First-principles data

[r2SCAN] Zr2NiAs [P21/m]: crystallographic density D_x = 7.44 g/cm^3, decomposition energy ΔE_d (compound minus competing phases) = -15 meV/atom, energy of cohesion = 5.66 eV/atom, Fermi-level density of states = 0.62 per eV per atom
[r2SCAN] rocksalt LiH: magnetic moment per atom = 0.00 Bohr magnetons per atom
[r2SCAN] Ti6Rh7Al16 [Fm-3m] (remark: the magnetic order is undecided): magnetic moment per atom = 0.02 Bohr magnetons per atom
[r2SCAN+rVV10] Ag₂CdSiO₄ [I-4]: bulk modulus = 109 GPa